Hf7ZrO16 (P1) by HSE06 => theoretical E_gap with SO coupling 5.88 eV
O48Te15U (R-3) by r2SCANh => theoretical E_gap with SO coupling 2.73 eV, volumetric mass density 6.51 g/cm^3, energy relative to competing phases 11 meV atom⁻¹
Mg2ZnTe3O12 (P-31m) by HSE06 => theoretical E_gap with SO coupling 3.31 eV, volumetric mass density 5.74 g/cm^3, energy relative to competing phases 50 meV atom⁻¹
Ba12HgO18Pt5 (P-1) by HSE06 => theoretical E_gap with SO coupling 1.23 eV, volumetric mass density 8.06 g/cm^3